Calculated properties

Hf3FeRh2 (space group P4/mmm), Au substituting for Rh, 1 in 8
functional: r2SCAN
remark: doubtful
energy of substitution: 1.24 eV

cubic palladium diselenide, O at the Se position, 1 in every 16 substituted
functional: PBEsol
energy of substitution: 0.16 eV

Sn3As2Se6 (space group P-3, no. 147), Sb at the Sn position (6-fold site), 1 in every 9 substituted
functional: r2SCAN
energy of substitution: 1.24 eV

LaPdGa (space group P-6m2, no. 187), In at the Ga position, 1 in every 12 substituted
functional: r2SCAN+SOC
remark: doubtful: it includes the strain energy of another functional's geometry
energy of substitution: 0.32 eV

Ru2RhCo3Al6 (space group P1), Mn substituting for Co (site 1 of 3), 1 in 9
functional: SevenNet-0 (machine-learned potential)
energy of substitution: 0.50 eV

Nb5Sn (space group C2/m), Sb substituting for Sn, 1 in 4
functional: HSE06
energy of substitution: -0.36 eV

Cd8S3Se5 (space group P3m1), Sb substituting for Se (site 2 of 5), 1 in 15
functional: OFR2
remark: doubtful: it includes the strain energy of another functional's geometry
energy of substitution: 2.31 eV

Zr5Sn3P (space group P63/mcm), Cd substituting for Sn, 1 in 12
functional: LDA
remark: doubtful: it includes the strain energy of another functional's geometry
energy of substitution: 1.55 eV

Ba2IrO4 (space group I4/mmm, no. 139), Te at the Ir position, 1 in every 5 substituted
functional: r2SCAN
remark: doubtful
energy of substitution: -0.35 eV

In2Ga5P7 (space group Cm, no. 8), Cd at the In position (site 2 of 2), 1 in every 4 substituted
functional: LDA
remark: doubtful: it includes the strain energy of another functional's geometry
energy of substitution: 0.90 eV

WTi2C2Si (space group P63/mmc, no. 194), Sb at the Si position, 1 in every 8 substituted
functional: AM05
remark: doubtful: it includes the strain energy of another functional's geometry
energy of substitution: 0.74 eV

Ac3O4I (space group P4/mmm, no. 123), Te at the I position, 1 in every 4 substituted
functional: LDA
remark: doubtful: it includes the strain energy of another functional's geometry
energy of substitution: 2.43 eV